We ran RPBE on r2SCAN geometries on vanadium replacing Nb in NbC (Fm-3m, no. 225) and found that its V magnetic moment is 0 Bohr magnetons.